{"formula": "TiAl", "sg": "#123", "case": "free-standing 0.61 nm thick (001) film, hkl in the 4-atom cell basis, number of atomic layers = 3, both surfaces terminated by Al", "xc": "DFT-r2SCAN", "remark": "this method missed its lab check on elements' work functions", "workfunction ϕ [eV]": 3.98}
{"formula": "surface-bound CH3O on the (321) facet of molybdenum", "case": "surface cell area 1.11 nm²", "xc": "rev-vdW-DF2", "φ (coverage 8.1 nm⁻²) [eV]": 2.69, "Δq_Bader per adsorbate (mean, negative for electron gain) at 8.1 nm⁻² [e]": -0.62, "φ (coverage 9.0 nm⁻²) [eV]": 2.42, "Δq_Bader per adsorbate (mean, negative for electron gain) at 9.0 nm⁻² [e]": -0.62, "φ (coverage 10.8 nm⁻²) [eV]": 2.22, "Δq_Bader per adsorbate (mean, negative for electron gain) at 10.8 nm⁻² [e]": -0.62}